First-principles data

Compound; Case; Method; Remark; E_seg relative to a substitutional site in bulk Al3Sc (negative if bound) [eV]
Ti substituting for Sc at the Σ3 (112)[1-10] symmetric tilt grain boundary in L12 Al3Sc; substituting for Sc 3.5 Å from the boundary plane, one solute atom per 1.64 nm²; r2SCAN; not checked against measurements; -0.19